{"formula": "InGa3O6", "sg": "Cm", "case": "at 4.5 GPa", "xc": "GFN1-xTB (tight binding)", "volume [A^3/atom]": 11.9}
{"formula": "Au2GaAl3", "sg": "Pmmm", "case": "P = 3 GPa", "xc": "PBE", "volume [A^3/atom]": 18.7}
{"formula": "Mg2ZnO3", "sg": "C2/m", "case": "(001) in-plane biaxial strain of -1.5%", "xc": "MACE-MPA-0 (machine-learned potential)", "volume [A^3/atom]": 9.6}
{"formula": "In4TeSe2S", "sg": "P3m1", "xc": "PET-OMat-S+D3(BJ) (machine-learned potential)", "volume [A^3/atom]": 30.1}